Within HSE06, the (100) surface of copper(II) tantalate (Imm2) (t_film = 5.7 Å) is found to have a largest on-site spin moment of 0.734 Bohr magnetons.